First-principles data

transition-state theory on ωB97M-V//r2SCAN+rVV10 gives the reaction O-[C3H9Si]* + HfCpCl3 → O-Hf(C5H5)Cl2* + [C3H9Si]Cl (HfCpCl3 = trichloro(cyclopentadienyl)hafnium) at a full inhibitor layer of (dimethylamino)trimethylsilane (bound by SiMe3(NMe2) + H* → SiC3H9* + C2H7N; 2.5 per nm²) on a-HfO2 slab with 6.7 surface OH per nm² (supercell area 1.19 nm², p_gas = 10 Pa) (remark: not checked against measurements; from a constrained structure, not a true saddle; one patch of a glass that a learned potential made; the products lie above the transition state; with estimated vibrations) an Arrhenius activation energy at 250 °C, relative to the adsorbed state of 0.44 eV, a log k (base 10, k in s⁻¹) for the surface reaction from the adsorbed state at 250 °C of 7.7 and a decadic logarithm of the reaction probability per incident molecule at 250 °C of -3.8. PBE0-D3(BJ)//ωB97X-D3(BJ) predicts that the product complex of the gas-phase abstraction RuCl4 + SiCl3 → RuCl3 + SiCl4 (doublet) (remark: not checked against measurements; a ground state's spin is unsure) has a H_rel (298 K, separated reactants as zero) of -196.3 kJ/mol. r2SCAN-D4//ωB97X-D3(BJ) predicts that the gas-phase DEA channel ZrF3(NH2) + e⁻ → ZrF3 + NH2⁻ (remark: not checked against measurements) has a 0 K thermochemical limit for the reaction of 3.66 eV. rev-vdW-DF2//r2SCAN+rVV10 predicts that benzotriazole adsorbed on 4H-SiC(0001), with one OH on each top Si atom (coverage 1.02 per nm², intact) (remark: not checked against measurements; an idealized termination) has an adsorption energy (negative if bound) of -0.64 eV. RPBE predicts that NH3 on clean Al(111) (molecular adsorption, coverage 0.91 nm⁻²) has a shortest bond length between an N atom of the adsorbate and an Al atom of the surface of 2.16 angstrom. HSE06 on r2SCAN geometries gives a Ga atom (bonded to 4 O; 3.16 Å from the defect) at an O vacancy holding one H (charge +1; as H on metal; the missing O was bonded to 2 In and 1 Ga; nearest metals Ga at 1.9 Å, In at 2.3 Å, In at 2.6 Å, Zn at 2.8 Å and In at 3.1 Å) in a-InGaZnO4 (cooling rate 270 K/ps) (remark: such values missed their lab check; a learned potential made the glass) a quadrupole interaction constant C_Q of the ⁷¹Ga nucleus of 17.9 MHz. PW6B95-D3(BJ)//ωB97X-D3(BJ) gives the gas-phase reaction MoOF4 + SiH(NH2)3 → MoH(O)F3 + SiF(NH2)3 (second reactant: a molecular model of a hydride on nitride; surface modeled: silicon nitride) (remark: not checked against measurements) a H(products) − H(reactants) at 298 K of -55.6 kJ/mol. HSE06-D3(BJ)//r2SCAN+rVV10 gives the etch step (*Si)GeH3 → *SiH + GeH2(g) (GeH2 leaving; once the site has reacted with 2 H2) on H/Si0.5Ge0.5(100)-(2×1) at a coverage of one H on each dimer atom (Ge–H = 1.53/1.53/1.54 Å and Ge–Si = 2.39 Å at the reacting Ge before scission of its 1.53 and 2.39 Å bonds, 1.22 nm² supercell) (remark: its k-points omit Γ, so the gap may be too wide; may include the relief of strain in an etched pit; one random arrangement of the alloy) a calculated thin-slab E_gap incl. surface states after reaction and desorption of any volatile product of 2.20 eV, a highest occupied energy level of the slab relative to vacuum after the reaction step and removal of any gaseous product of -5.28 eV and an E_LUMO − E_vac of the slab (after the step, any gaseous product desorbed) of -3.08 eV.